First-principles data

When a neutral Cd vacancy (site 1 of 7) in Cd7HgSe7Te in Cm (32-atom cell) is calculated with DFT-r2SCAN, the mean outward shift of the defect site's first shell of neighbours is -0.184 Å and the largest shift of a host atom is 0.359 Å.
We ran r²SCAN+rVV10 on a neutral Se interstitial in Ta2TiPt2Se10 in P1 (30-atom cell, from the pure elements) (remark: doubtful: it includes the strain energy of another functional's geometry) and found that its formation energy is 1.89 eV.
We ran DFT-HSE06 on a neutral Cr monovacancy in hexagonal Ta₆CrAlC₄ in P6̄m2, no. 187 (48-atom cell, from the pure elements) (remark: doubtful: it includes the strain energy of another functional's geometry) and found that its formation energy is -2.08 eV.
We ran DFT-r2SCAN on the (311) surface of Mn3Ge in Pm-3m (5.4 Å film) and found that its magnetic moment is 2.86 μB/atom.
When Au on the Co site in tetragonal Co₂B in I4/mcm, no. 140 (1 in 16) is calculated with DFT-PBEsol, the substitution energy is 2.10 eV.
When a neutral Ni monovacancy in beta-UNiO₄ (24-atom cell) is calculated with PBEsol+U (remark: doubtful: the moment doesn't fit the electron count, so bands are partly filled on this k-mesh), the net spin moment of the cell is 4.162 μB and the largest spin moment on one atom is 1.713 μB.
We ran vdW-DF on neutral Te on the Se site (site 1 of 2) in orthorhombic Zn₄Se₃Te in Amm2, no. 38 (32-atom cell, from the pure elements) (remark: doubtful: it includes the strain energy of another functional's geometry) and found that its formation energy is 1.10 eV.
When Ba3Sr2CaO6 in C2 is calculated with DFT-r2SCAN, the formation energy is -2.90 eV/atom.